DFT results

| crystal | space group | case | functional | electronic DOS in a window of about ±0.2 eV centered on the Fermi energy [states/eV per atom] |
|---|---|---|---|---|
| Al2 Co1 Si2 | C2/m | (010) face, 3.7 Å film | DFT (LDA) | 0.617 |